{"compound": "beta-Ga2O3", "system": "point defect S_O, charge +1, spin 1/2, on the O site with 3 Ga at a mean 1.91 Å, about C1 symmetry, nucleus: S with 3 Ga at 2.22 to 2.46 Å and 1 O at 2.54 Å, part of the defect and with the most spin", "method": "HSE06", "remark": "this charge is never the stable one; the isotropic part lacks core polarization", "isotropic ³³S hyperfine coupling a [MHz]": 67.5, "axial ³³S hyperfine coupling b (A∥ = a + 2b) [MHz]": 58.8}
{"compound": "4H-SiC", "space_group": "P63mc", "system": "O on C's site next to S on C's site, 4H polytype, charge +1, spin 1/2, on the hexagonal site of C and the hexagonal site of C, about C1 symmetry, nucleus: S with 4 Si at 2.15 to 2.48 Å, part of the defect, 3.61 Å from the atom with the most spin", "method": "DD-PBE0 on HSE06 geometries", "remark": "probably depends on the cell's size; sensitive to the k-mesh; the isotropic part lacks core polarization", "isotropic ³³S hyperfine coupling a [MHz]": 3.08, "axial ³³S hyperfine coupling b (A∥ = a + 2b) [MHz]": 1.39}
{"compound": "2H-AlN", "system": "V_Al-S_N associate, charge +1, spin 3/2, about Cs symmetry, nucleus: S with 3 Al at 2.26 to 2.30 Å, part of the defect, 2.93 Å from the atom with the most spin", "method": "HSE06", "remark": "the ground state is unsure; the isotropic part lacks core polarization", "isotropic ³³S hyperfine coupling a [MHz]": 33.3, "axial ³³S hyperfine coupling b (A∥ = a + 2b) [MHz]": 3.46}
{"compound": "α-quartz SiO2", "space_group": "P3221", "system": "S on O's site next to a vacancy of O, charge -1, spin 1/2, about C1 symmetry, nucleus: S with 2 Si at 2.07 to 2.15 Å, part of the defect, 2.15 Å from the atom with the most spin", "method": "HSE06", "remark": "a lower, rearranged state exists; the isotropic part lacks core polarization", "isotropic ³³S hyperfine coupling a [MHz]": -3.42, "axial ³³S hyperfine coupling b (A∥ = a + 2b) [MHz]": 1.05}